Computed values

Calculations on the reaction [C6H6N]* + Hf(MeCp)2Me2 → Me* + [C6H6N]Hf(MeCp)2Me (Hf(MeCp)2Me2 = dimethylbis(methylcyclopentadienyl)hafnium) at a full inhibitor layer of aniline (bound by aniline + OH* → C6H6N* + H2O; 4.2 per nm²) on amorphous HfO2 surface with an OH density of 6.7 nm⁻² (supercell area of 1.19 nm²) with HSE06-D3(BJ)//r2SCAN+rVV10 (remark: not checked against measurements; a higher saddle may lie on the way; crowded by its periodic images; from a constrained structure, not a true saddle; one patch of a glass that a learned potential made) yield an activation barrier from the adsorbed state of 2.28 eV.
Calculations on the etch step (*Ge)SiF3 + *Ge-F → *Ge + *Ge + SiF4(g) (SiF4 leaving, with a neighbour's F; once the site has reacted with 2 F2; Ge in place of two of the site's Si neighbours) on (2×1) Si(100) with F on every dimer atom, one each (cell area 1.18 nm²) with rev-vdW-DF2//r2SCAN+rVV10 (remark: r2SCAN+rVV10 missed its lab check on barriers) yield an activation barrier of 0.53 eV and a reverse barrier from the adsorbed products of 1.27 eV.
With HSE06-D3(BJ)//r2SCAN+rVV10, we obtain for the reaction AsH3(g) + Cl* → AsH2* + HCl(g) (exchange with a surface group; the two bonds swap partners) at a surface Ge atom next to Ge on Si(001)-2x1:Cl (surface supercell of 2.36 nm²) (remark: not checked against measurements) an activation energy from the adsorbed state of 0.69 eV, a saddle-point energy relative to the separated reactants of 0.50 eV and a reverse barrier from the adsorbed products of 0.49 eV.
With HSE06-D3(BJ)//r2SCAN+rVV10, we obtain for the reaction C7H5O2* + H* → C6H6 + CO2* at a full inhibitor layer of benzoic acid (bound by PhCOOH + NH2* → C7H5O2* + NH3; 4.3 per nm²) on amorphous Si3N4, surface groups: 4.3 NH2/nm² + 4.3 NH/nm² (supercell area of 1.16 nm²) (remark: r2SCAN+rVV10 missed its lab check on layers' densities and losses; its edge-sharing tetrahedra may be unusually reactive; one patch of a glass that a learned potential made; the slab has a lower form) an activation energy of 4.03 eV, a ΔE_rxn (adsorbed products) of 0.35 eV, a ΔE_rxn (separated products) of 0.97 eV and a by-product desorption energy of 0.62 eV.
Calculations on the etch step (*Ge)GeF3 + HF(g) + H2O(g) → *GeH + GeF4(g) + H2O(g) (HF breaking the last Ge-Ge back bond, with H2O as the proton's relay; once the site has reacted with 2 HF) on Ge(100)-(2×1), with one H on each dimer atom (1.28 nm² cell) with HSE06-D3(BJ)//r2SCAN+rVV10 (remark: r2SCAN+rVV10 missed its lab check on barriers) yield an activation energy from the adsorbed state of 2.42 eV and a relative TS energy (separated reactants = 0) of 1.47 eV.
Calculations on the reaction O-SiMe2(NMe2)* + H2O → O-SiMe(NMe2)(OH)* + CH4 (co-reactant's ligand exchange; following O-H* + SiMe2(NMe2)2 → O-SiMe2(NMe2)* + HNMe2; the grafted Si is bonded to one O of the surface) on α-cristobalite SiO2(101) with 4.9 single silanols per nm² (1.63 nm² cell) with ωB97M-V//r2SCAN+rVV10 with a CCSD(T) cluster correction (remark: r2SCAN+rVV10 missed its lab check on barriers; a higher saddle may lie on the way) yield an activation energy from the adsorbed state of 2.57 eV, a saddle-point energy relative to the separated reactants of 1.88 eV and a reverse barrier from the adsorbed products of 3.18 eV.
Calculations on the reaction O-H* + (O)2Hf(NEtMe)2* → (O)3Hf(NEtMe)* + HNEtMe (later ligand exchange; following O-H* + Hf(NEtMe)4 → O-Hf(NEtMe)3* + HNEtMe and then O-H* + O-Hf(NEtMe)3* → (O)2Hf(NEtMe)2* + HNEtMe; the grafted Hf is bonded to two O and one OH of the surface) on hydroxylated α-Al2O3 substrate, (0001) face, bridging OH site density 15.3 nm⁻² (surface supercell of 1.37 nm²) with RPBE//r2SCAN+rVV10 (remark: r2SCAN+rVV10 missed its lab check on barriers) yield an activation barrier of 0.11 eV, a reverse barrier from the adsorbed products of 1.05 eV and an overall energy barrier including desorption (largest rise from any state to a later one) of 0.11 eV.